First-principles data

According to r²SCAN+rVV10 with HSE06 band edges, a vacant hydrogen site (VH) in C₆H₅Cl₂NaO₄S (P2₁/c, #14) (site 4e at 0.26 0.67 0.75) has a zero phonon line (hole capture at charge -1) of 3.22 eV, a relaxation energy (hole capture at charge -1) of 0.71 eV, a mean phonon energy (hole capture at charge -1) of 98 meV, a lower bound on the Huang Rhys factor (hole capture at charge -1) of 7.2, a classical barrier to nonradiative capture (hole capture at charge -1) of 2.23 eV and an emission peak if radiative (hole capture at charge -1) of 2.51 eV. At the r²SCAN with HSE06 band edges level, orthorhombic BaO₃Ti (remark: By its imaginary polar vibration the perfect crystal would distort at 0 K, and these numbers are for the undistorted form) shows a p type limit above valence band of 1.04 eV and a n type limit below conduction band of -0.67 eV. At the r²SCAN+rVV10 level, a neutral vacant scandium site (VSc) in NiAs-type ScTe (P6₃/mmc, #194) (Sc-rich) shows a unrelaxed formation energy of 0.51 eV and a change of net moment of 0.0 μB. At the r²SCAN with HSE06 band edges level, a fluorine-on-oxygen substitution (FO) in Föppl-structure Li₂O₂ (remark: further charges may be stable) shows an emission width at 300 K (electron capture at charge 0) of 0.81 eV. According to r²SCAN+rVV10, the BaCaGeS₄ (001) surface (P2₁/m, #11) (top layer Ba, then S) has a theoretical gap at face of 2.81 eV. At the DFT-r2SCAN level, the O_Se–Se_O double antisite in O₆Se₂Sn (P2₁/c, #14) (charge: 0) shows an energy to exchange two nearby atoms of 6.87 eV. At the DFT-r2SCAN level, pseudowollastonite (CaO₃Si) (C2/c, #15) shows a formation energy of -3.26 eV per atom. When CaO3Si (amorphous) is measured, the formation enthalpy is -377.9 kcal/mol (291 K, glass). According to r²SCAN with HSE06 band edges, a fluorine-on-sulfur substitution (FS) in CuGeLa₃S₇ (P6₃, #173) (site 6c at 0.11 0.59 0.73) has a transition level above valence band (+1/-1) of 1.57 eV and a transition level below conduction band (+1/-1) of 1.13 eV. At the DFT-r2SCAN level, AgO₂Tl (R3̄m, #166) shows a formation energy of -0.55 eV per atom. According to r²SCAN with HSE06 band edges, interstitial hydrogen (Hᵢ) in SSe₃Zn₄ (R3m, #160) (in the growth that favours it most) has a formation energy with Fermi level at valence band top (charge +1) of 0.76 eV, a formation energy with Fermi level at valence band top (charge 0) of 2.91 eV and a formation energy with Fermi level at valence band top (charge -1) of 3.89 eV. At the DFT-HSE06 level, bromine hopping between interstitial positions in tetragonal O₃SrTi (q = -1) (remark: r2SCAN's barrier changed by +0.34 eV from the smaller supercell to the larger, so it may not be converged in the cell's size) shows a migration barrier (in all three dimensions) of 1.85 eV. According to DFT-r2SCAN, Mn at infinite dilution in AsCr₂ (P6̄2m, #189) (remark: it replaces Cr; with a chemical potential of 0.0 eV for the replaced atom) has a heat of solution from its element of -0.36 eV. According to r²SCAN+rVV10, electron self-trapping in GeSc₂Se₄ (Fd3̄m, #227) (remark: no self-trapped carrier was found) has a trapping energy of 0.00 eV. According to r²SCAN+rVV10, the AgGaHg₂Se₄ (110) surface (I4̄2m, #121) (top layer a half-occupied layer of Hg, then Se) has a tensile surface stress averaged over directions of 0.4 N/m. According to DFT-HSE06, the phosphorus–vacancy complex (PGe–VGe) in α-quartz GeO₂ (remark: the host may rearrange around P_Ge–v_Ge(0); P_Ge–v_Ge can rearrange into a lower defect; v_Ge can rearrange into a lower defect) has a binding energy (positive if they attract) (P_Ge(+1) + v_Ge(-1) → P_Ge–v_Ge(0)) of 2.05 eV. According to DFT-HSE06, Be on B's site next to N on B's site in h-BN (P63/mmc) (remark: N_B(+2) may not be converged) has a binding energy (positive if they attract) (Fermi level at the valence band's top) of 2.14 eV.